ZnF₂(110), ligand transfer F* + Hhfac → hfac* + HF, which hands hfac to a top Zn atom (originally bonded to 5 F), 1.65 nm² supercell | r2SCAN+rVV10 (remark: the product has a lower form) | new oxygen–zinc bond length in the product: 1.93 Å